{"formula": "Tl2ZnMnBr6", "sg": "I4", "xc": "DFT-HSE06", "size of the largest magnetic moment inside any manganese atomic sphere [μB]": 4.47}